| Formula | Symmetry | Theory | Result |
|---|---|---|---|
| zinc gallium oxide spinel | - | hybrid DFT (HSE06) | computed energy band gap 4.4 eV |
| BaSrAs | R3m | vdW-DF-cx | V/N 45 Å3/atom |